Simulation summary

formula & symmetry & functional & calculated band gap [eV] \\
\hline
InGeSb$_{2}$ & No. 166 & PBEsol+SOC & 0.0 \\